Calculated properties

With DFT-LDA, we obtain for Mg$_2$SbBr in R3m (remark: doubtful) a shear modulus (Hill average) of 6.46 GPa, a Young's modulus (Hill average) of 17.80 GPa, an elastic constant C11 of 53.14 GPa, an elastic constant C12 of 36.66 GPa, an elastic constant C13 of 15.06 GPa and an elastic constant C33 of 20.62 GPa.

Calculations on CoCu2Al2 in R3m with SevenNet-l3i5 (machine-learned potential) yield a shear modulus (Hill average) of 53.88 GPa, a Young's modulus (Hill average) of 146.2 GPa, an elastic constant C11 of 242.6 GPa, an elastic constant C12 of 142.3 GPa, an elastic constant C13 of 112.7 GPa and an elastic constant C33 of 308.4 GPa.

Calculations on ordered Si$_{0.5}$Sn$_{0.5}$ in P3m1 with SevenNet-l3i5 (machine-learned potential) yield a shear modulus (Hill average) of 21.90 GPa, a Young's modulus (Hill average) of 58.21 GPa, an elastic constant C11 of 85.75 GPa, an elastic constant C12 of 39.69 GPa, an elastic constant C13 of 40.87 GPa and an elastic constant C33 of 96.21 GPa.

Calculations on ordered AlP$_{0.5}$Sb$_{0.5}$ in R3m (at 2 GPa) with PET-OMat-S (machine-learned potential) yield a shear modulus (Hill average) of 31.71 GPa, a Young's modulus (Hill average) of 82.42 GPa, an elastic constant C11 of 113.5 GPa, an elastic constant C12 of 43.83 GPa, an elastic constant C13 of 43.44 GPa and an elastic constant C33 of 129.6 GPa.

With r2SCAN meta-GGA, we obtain for ordered Hf$_{0.5}$Zr$_{0.5}$Se$_2$ in I$\bar{4}$m2 a shear modulus (Hill average) of 30.79 GPa, a Young's modulus (Hill average) of 75.77 GPa, an elastic constant C11 of 175.9 GPa, an elastic constant C12 of 33.15 GPa and an elastic constant C13 of 17.81 GPa.

With r2SCAN meta-GGA, we obtain for rhombohedral NaNbO$_3$ in R3c a shear modulus (Hill average) of 52.59 GPa, a Young's modulus (Hill average) of 137.5 GPa, an elastic constant C11 of 219.4 GPa, an elastic constant C12 of 78.41 GPa and an elastic constant C13 of 68.92 GPa.

Calculations on Pt$_4$Bi$_7$Sb in R3 with PET-OMat-S (machine-learned potential) yield a shear modulus (Hill average) of 22.68 GPa, a Young's modulus (Hill average) of 61.68 GPa, an elastic constant C11 of 102.3 GPa, an elastic constant C12 of 57.26 GPa, an elastic constant C13 of 60.49 GPa and an elastic constant C33 of 99.61 GPa.

With MACE-MPA-0 (machine-learned potential), we obtain for Ni$_3$Ag$_3$Sn$_2$ in Pmm2 a shear modulus (Hill average) of 26.25 GPa and a Young's modulus (Hill average) of 72.20 GPa.